Computed values

1. Mn3S4 [Fd-3m]: r2SCAN meta-GGA magnetization 0.70 T, spin polarization of the density of states at the Fermi level 100 %
2. orthorhombic K2MoNa2O12W3 [Amm2]: r2SCAN+U magnetization 0.12 T, spin polarization of the density of states at the Fermi level 1 %
3. cubic Ba2NpS6Ti [Fm-3m]: r2SCAN+rVV10 magnetization 0.14 T
4. tetragonal CrHf2Pd [P4/mmm]: r2SCAN meta-GGA magnetization 0.18 T, spin polarization of the density of states at the Fermi level -36 %
5. rhombohedral K4Pu3ScTe8 [R-3m]: r2SCAN+rVV10 magnetization 0.31 T
6. Ni2Pd5Au5 [C2/m]: r2SCAN meta-GGA magnetization 0.16 T, spin polarization of the density of states at the Fermi level -48 %
7. orthorhombic MnPtRhTa [Pmmm]: r2SCAN meta-GGA magnetization 0.57 T, spin polarization of the density of states at the Fermi level -88 %
8. hexagonal MoSe4V [P-6m2]: r2SCAN+rVV10 magnetization 0.094 T
9. VMnAs2 [P-3m1]: r2SCAN meta-GGA magnetization 0.75 T, spin polarization of the density of states at the Fermi level 13 %
10. cubic AlCo4Sc [F-43m]: r2SCAN meta-GGA magnetization 0.89 T, spin polarization of the density of states at the Fermi level -67 %
11. tetragonal Ge2SbSc4 [I-42d]: r2SCAN meta-GGA magnetization 0.077 T, spin polarization of the density of states at the Fermi level 85 %
12. triclinic Li3NpSe6V2 [P-1]: r2SCAN meta-GGA magnetization 0.38 T
13. monoclinic Ag4O8Pd3Zn [C2/m]: r2SCAN meta-GGA magnetization 0.043 T, spin polarization of the density of states at the Fermi level 2 %
14. orthorhombic CrK2LiSe4 [Fddd]: r2SCAN+rVV10 magnetization 0.054 T, spin polarization of the density of states at the Fermi level 100 %
15. orthorhombic Cl3Eu3LiO4Si [Pmna]: r2SCAN meta-GGA magnetization 1.10 T
16. triclinic AmO6RaSbSr [P-1]: r2SCAN meta-GGA magnetization 0.45 T
17. monoclinic C5H8CuO5 [P2_1/c]: r2SCAN+rVV10 magnetization 0.072 T
18. hexagonal GdO7Rb3Si2 [P6_3/mmc]: r2SCAN meta-GGA magnetization 0.38 T
19. tetragonal GaSr4Zn [P4/mmm]: r2SCAN+rVV10 magnetization 0.029 T, spin polarization of the density of states at the Fermi level 5 %
20. NaV3O7 [C2]: r2SCAN+U magnetization 0.17 T
21. tetragonal AsNi5Sb [P4/mmm]: r2SCAN meta-GGA magnetization 0.060 T, spin polarization of the density of states at the Fermi level -5 %
22. tetragonal CrPt12V3 [P4/mmm]: r2SCAN meta-GGA magnetization 0.34 T, spin polarization of the density of states at the Fermi level 55 %
23. rhombohedral Ba3NaO6Rh [R-3c]: r2SCAN meta-GGA magnetization 0.13 T, spin polarization of the density of states at the Fermi level -100 %
24. tetragonal Hf3Ni12Zn [P4/mmm]: r2SCAN meta-GGA magnetization 0.067 T, spin polarization of the density of states at the Fermi level -60 %
25. orthorhombic B5BrEu2O9 [Pnn2]: r2SCAN meta-GGA magnetization 0.77 T
26. tetragonal CuF6Fr2 [I4/mmm]: r2SCAN meta-GGA magnetization 0.061 T
27. monoclinic C8H8Cl2CoN2S2 [C2/c]: r2SCAN+rVV10 magnetization 0.12 T
28. Ca2CrF8 [P-1]: r2SCAN+U magnetization 0.16 T
29. rhombohedral GaNi2RuSc4 [R-3m]: r2SCAN meta-GGA magnetization 0.061 T, spin polarization of the density of states at the Fermi level -6 %
30. triclinic MnO8P2Zn2 [P-1]: r2SCAN+U magnetization 0.39 T
31. hexagonal Ge2MnZr6 [P-62m]: r2SCAN meta-GGA magnetization 0.15 T, spin polarization of the density of states at the Fermi level 50 %
32. cubic CrGaV6 [Pm-3]: r2SCAN meta-GGA magnetization 0.015 T, spin polarization of the density of states at the Fermi level -19 %